Calculated properties

CrTiTaO6 (space group Cmm2) was studied in r2SCAN+U, where its bulk modulus equals 235 GPa.
Within r²SCAN, hexagonal potassium tantalum sulfide K2Ta3S6 (space group P6_3/mcm) is found to have a bulk modulus of 67 GPa.
Within r²SCAN, hexagonal tantalum indium carbide Ta3In2C2 (space group P6_3/mmc) is found to have a bulk modulus of 172 GPa.
monoclinic cesium gold antimonide Cs2Au3Sb3 (space group C2) was studied in r2SCAN+rVV10, where its bulk modulus equals 22 GPa.
Within r²SCAN, monoclinic Sr3C4Te (space group C2/m) is found to have a bulk modulus of 43 GPa.
rhombohedral intermetallic ScTi2Mo2Tc2 (space group R-3m) was studied in r²SCAN, where its bulk modulus equals 174 GPa.
tetragonal cesium cadmium arsenide CsCd4As3 (space group P4/mmm) was studied in r2SCAN+rVV10, where its bulk modulus equals 33 GPa.
Within r²SCAN, Na2Ta5N8 (space group P2/m) is found to have a bulk modulus of 184 GPa.
Within r²SCAN, cubic chromium beryllium silicide Cr2Be3Si (space group P4_332) (nonmagnetic calculation) is found to have a bulk modulus of 202 GPa.
Sc3Hf2N5 (space group R-3m) was studied in r²SCAN, where its bulk modulus equals 237 GPa.
tetragonal potassium barium hafnium nitride KBa7Hf8N16 (space group P4mm) was studied in r²SCAN, where its bulk modulus equals 107 GPa.
Within r²SCAN, orthorhombic intermetallic Pt3Ag (space group Cmmm) is found to have a bulk modulus of 226 GPa.
Within r²SCAN, tetragonal uranium cobalt carbide UCoC2 (space group P4/nmm) is found to have a bulk modulus of 231 GPa.
tetragonal Ag2K2CsH4I4F5 (space group P-42m) was studied in r²SCAN, where its bulk modulus equals 17 GPa.
Within r2SCAN+rVV10, monoclinic ThSb3N (space group P2_1/m) is found to have a bulk modulus of 53 GPa.
tetragonal Nb8Ba3H2O11 (space group I4/mmm) was studied in r²SCAN, where its bulk modulus equals 109 GPa.
Within r²SCAN, tetragonal tantalum tungsten boride TaW2B2 (space group P4/mbm) is found to have a bulk modulus of 322 GPa.
Within r²SCAN, orthorhombic Tl2SiO5 (space group Pnnm) is found to have a bulk modulus of 87 GPa.
Within r²SCAN, orthorhombic intermetallic Ta4Ni2Pt3 (space group Imm2) is found to have a bulk modulus of 251 GPa.
tetragonal tantalum niobium sulfide TaNbS (space group P4/nmm) was studied in r²SCAN, where its bulk modulus equals 86 GPa.
Within r²SCAN, orthorhombic scandium hafnium platinum germanide ScHf6Pt7Ge7 (space group Imm2) is found to have a bulk modulus of 158 GPa.
monoclinic WMgYNaO6 (space group P2_1) was studied in r2SCAN+U, where its bulk modulus equals 141 GPa.
Within r2SCAN+rVV10, GdCd7Zn8SbTe7Se8 (space group R3m) is found to have a bulk modulus of 49 GPa.
KHg2InS4 (space group I222) was studied in r²SCAN, where its bulk modulus equals 22 GPa.
Within r²SCAN, trigonal intermetallic PdPtGa2Al (space group P3m1) is found to have a bulk modulus of 146 GPa.
orthorhombic intermetallic Mg5Rh2Pd (space group Immm) was studied in DFT-LDA, where its bulk modulus equals 94 GPa.
Within r2SCAN+rVV10, triclinic Ag8In7CmTe12Se4 (space group P1) is found to have a bulk modulus of 42 GPa.
orthorhombic palladium arsenide Pd3As2 (space group Ibam) was studied in r²SCAN, where its bulk modulus equals 136 GPa.
Within r2SCAN+U, CrVTeO6 (space group P42nm) is found to have a bulk modulus of 221 GPa.
cubic strontium cerium oxide SrCe2O4 (space group Fd-3m) was studied in r²SCAN, where its bulk modulus equals 97 GPa.
Within r2SCAN+U, triclinic H9O49PbFe5S12 (space group P1) is found to have a bulk modulus of 22 GPa.
KBiO3 (space group R-3c) was studied in r²SCAN, where its bulk modulus equals 62 GPa.